| compound | space group | case | method | remark | result |
|---|---|---|---|---|---|
| sphalerite-type CdTe | - | Ga-Cl pair (Ga_Cd–Cl_Te) | DFT-HSE06 | - | pair binding energy (positive = bound) for Cl_Te• + Ga_Cd• → (Cl_Te–Ga_Cd)•• -0.37 eV; pair binding energy (positive = bound) for Cl_Te• + Ga_Cd• + 2 e⁻ → (Cl_Te–Ga_Cd)× 0.69 eV |
| MgZn₂(AsO₄)₂ | P2₁/c | As vacancy (V_As) | DD-RSH-CAM | further charges may be stable | trap level E_t − E_v (−2/−3) 5.73 eV; trap depth E_c − E_t (−2/−3) 1.67 eV; trap level E_t − E_v (−3/−5) 6.44 eV; trap depth E_c − E_t (−3/−5) 0.96 eV |
| As₂SO₆ | P2₁2₁2 | O-site F (F_O), site 4c at 0.09 0.24 0.87 | DFT-HSE06 | further charges may be stable | trap level E_t − E_v (+1/0) 3.11 eV; trap depth E_c − E_t (+1/0) 2.68 eV; trap level E_t − E_v (0/−1) 3.14 eV; trap depth E_c − E_t (0/−1) 2.66 eV |
| SrRuO₃ | C222₁ | (001) surface, SrO termination above O and Ru and, on the other side, O termination above Ru | DFT-r2SCAN | - | surface energy γ̄ (mean of top and bottom surfaces) 1.57 J/m^2; tensile surface stress averaged over both faces and all in-plane directions -0.2 N/m |
| bixbyite In₂O₃ | - | Liᵢ diffusion, charge state +1 | DFT-r2SCAN | this method missed its lab check | 3D migration barrier 0.44 eV |
| Ga₂TeS₂ | I4₁md | interstitial Te (Teᵢ) | r2SCAN+rVV10 with HSE06 band edges | further charges may be stable | trap level E_t − E_v (+2/0) 0.47 eV; trap depth E_c − E_t (+2/0) 2.54 eV; trap level E_t − E_v (0/−1) 2.67 eV; trap depth E_c − E_t (0/−1) 0.34 eV; trap level E_t − E_v (−1/−2) 2.72 eV; trap depth E_c − E_t (−1/−2) 0.30 eV |
| ordered CuGa₀.₅Al₀.₅Te₂ | I4̄ | antisite Ga on the Al sublattice (Ga_Al), in the growth that favours it most | r2SCAN+rVV10 with HSE06 band edges | - | formation energy (charge 0, Fermi level at VBM) 0.00 eV; formation energy (charge -2, Fermi level at VBM) 4.12 eV |
| MoO₃ | Pna2₁ | Mo vacancy (V_Mo), in the growth that favours it most | r2SCAN with HSE06 band edges | further charges may be stable | formation energy (charge +2, Fermi level at VBM) 4.59 eV; formation energy (charge +1, Fermi level at VBM) 5.85 eV; formation energy (charge 0, Fermi level at VBM) 7.19 eV; formation energy (charge -1, Fermi level at VBM) 8.72 eV; formation energy (charge -2, Fermi level at VBM) 10.13 eV; formation energy (charge -3, Fermi level at VBM) 13.41 eV |
| Ag₂MgSiSe₃S | Cm | (001) surface, a half-occupied layer of Ag termination above Se, from the bulk band edges | DFT-r2SCAN | - | E_vac − E_VBM 5.10 eV |
| Ge4SeS3 | P-1 | S vacancy, site 2i at 0.3 0.81 0.85 | r2SCAN+rVV10 with HSE06 band edges | further charges may be stable | FWHM at 300 K of the luminescence from electron capture by a centre of charge -1 0.27 eV |
| SrFeP₂O₇ | P2₁/c | (011) surface, Sr termination above a half-occupied layer of O, Fe and O | r2SCAN+U | - | surface formation energy 0.79 J/m^2 |
| LaYZn₂As₂O₂ | P4mm | O vacancy (V_O) | DD-RSH-CAM | further charges may be stable | trap level E_t − E_v (+2/+1) 0.52 eV; trap depth E_c − E_t (+2/+1) 1.26 eV; trap level E_t − E_v (+1/0) 1.35 eV; trap depth E_c − E_t (+1/0) 0.43 eV |